Compound & Space group & Case & Method & Remark & Absorption onset (α = 1 μm⁻¹) [eV] \\
\hline
KMoO$_6$V & Cc, No. 9 & gap: HSE06, wavelength: 589, thickness: 500 & r2SCAN with independent particles and HSE06's gap, where absorption reaches 1 per μm & by direct transitions alone, 0.05 eV above the indirect gap & 3.84 \\